First-principles data

We ran HSE on tetragonal CALYO (space group I4mm) and found that its calculated smallest valence-to-conduction band separation at the same k-point is 5.75 eV.

We ran PBE force theorem, mean field on cubic LaMgCo4 (space group F-43m) (transition: Curie) and found that its mean-field TC from force-theorem exchange parameters is 819 K.

We ran GGA-PBE on Al3O3(PO4) (space group R3m) and found that its ρ is 3.24 g/cm3, its formation energy ΔEcp relative to the most competing phases is 32 meV/atom and its cohesive energy of the solid is 6.00 eV atom⁻¹.

We ran PBEsol+DMFT at 600 K, paramagnetic on CrThS3 (space group Pnma) (double counting: following, kelvin: 600) and found that its paramagnetic DFT+DMFT gap is 0.6 eV, its DMFT long-time local moment along one axis in the paramagnetic state, maximum over sites is 3.8 μB and its maximum instantaneous local moment along a single axis (DMFT) is 3.97 μB.

We ran r²SCAN on monoclinic ZnNiS2 (space group Pc) and found that its formation energy per atom is -0.64 eV atom⁻¹.

When 2H-silver ferrite (space group P63/mmc) is calculated with r2SCAN+U, the highest magnetic moment on any atom is 4.02 μB.

When RaB2O3F2 (space group P321) is calculated with HSE, the net spin moment is 0.00 Bohr magnetons per atom.

When rock salt neptunium arsenide is calculated with r2SCAN+rVV10, the net spin moment is 1.96 Bohr magnetons per atom.

We ran r2SCAN+rVV10 on NaSbS2 (space group C2) and found that its bulk modulus of elasticity is 31 GPa, its rigidity modulus is 19 GPa and its elastic modulus is 47 GPa.

We ran a study of an altermagnet's splitting in HSE06 (with r2SCAN+rVV10's k-mesh correction) on Na4Fe2BeAs4 (space group I-42m) (remark: from a coarse k-mesh) and found that its mean AM spin splitting at the HSE06 level is 0.148 eV.

We ran r²SCAN on monoclinic K4Au5Sn (space group C2/m) (no spin) and found that its atomic volume is 28.2 Å³/atom.

When cubic In3TaS4 (space group I-43m) is calculated with GGA-PBE, the formation energy per atom is -0.59 eV atom⁻¹.

When La2Ti2Ge2O11 (space group C2/m) is calculated with r²SCAN, the formation energy per atom is -2.94 eV atom⁻¹.

We ran GGA-PBE on orthorhombic LuVB4 (space group Cmmm) and found that its formation energy per atom is -0.73 eV atom⁻¹.

When tetragonal Rb2PtH4 (space group P42/mnm) is calculated with r²SCAN, the atomic volume is 20.7 Å³/atom.

We ran r2SCAN+U on orthorhombic Sr2Fe2O5 (space group Fmmm) and found that its ρ is 4.94 g/cm3 and its formation energy ΔEcp relative to the most competing phases is 26 meV/atom.

When trigonal AcC9 (space group P-3m1) is calculated with r2SCAN+rVV10, the atomic volume is 10.8 Å³/atom.

We ran r2SCAN+U+rVV10 fit to orders on tetragonal CsFeO2 (space group I-42d) (transition: Néel) and found that its Weiss constant from a fit to ordered spin states is -1479 K, its magnon bandwidth W from a fit to the energies of magnetic configurations is 141 meV and its magnon velocity vm by energy-mapping analysis is 44.9 km/s.

We ran GGA-PBE on Ta2Nb3C3Te4 (space group P3m1) and found that its atomic volume is 20.1 Å³/atom.

When rhombohedral Cs2Mn2O3N (space group R3) is calculated with r2SCAN+rVV10, the calculated energy gap is 1.38 eV.

When monoclinic PtICl (space group Pc) is calculated with r2SCAN+D4, the atomic volume is 27.5 Å³/atom.

When LaSmSb (space group P4/nmm) is calculated with r²SCAN (remark: 4f levels left out), the calculated energy gap is 0.00 eV.

When triclinic Fe8NiRh (space group P1) is calculated with r²SCAN, the net spin moment is 2.41 Bohr magnetons per atom.

When Ti2CrSi6 (space group C222) is calculated with r²SCAN, the formation energy per atom is -0.39 eV atom⁻¹.

When YAP (yttrium orthoaluminate) is calculated with DD-RSH-CAM with spin-orbit coupling, the calculated DD-RSH-CAM minimum direct gap minus fundamental gap is 0.00 eV.

We ran HSE on orthorhombic La4O4S3 (space group Amm2) and found that its calculated smallest valence-to-conduction band separation at the same k-point is 3.43 eV, its ρ is 5.42 g/cm3 and its formation energy ΔEcp relative to the most competing phases is 5 meV/atom.

We ran r2SCAN+rVV10 on orthorhombic LiAs2F7 (space group Imm2) and found that its formation energy per atom is -2.40 eV atom⁻¹.

When cubic Cs4Sn3I12 (space group Im-3m) is calculated with HSE, the calculated energy gap is 0.00 eV.

We ran r2SCAN+U+rVV10 on KFeBr3 (space group Pnma) and found that its net spin moment is 0.00 Bohr magnetons per atom.

When YOs4B4 (space group P42/nmc) (no spin) is calculated with GGA-PBE, the formation energy per atom is -0.28 eV atom⁻¹.

When rhombohedral LiRhF6 (space group R-3) (species: RhF5) is calculated with r²SCAN, the energy to give off solid RhF5 is 0.58 eV per formula unit of RhF₅ and the first-stage gravimetric RhF5 release capacity is 88.4 %.

We ran GGA-PBE on cubic Cs4Ag3F12 (space group Im-3) and found that its ρ is 4.46 g/cm3, its formation energy ΔEcp relative to the most competing phases is -19 meV/atom, its cohesive energy of the solid is 3.19 eV atom⁻¹ and its DOS(EF) is 0.50 per eV per atom.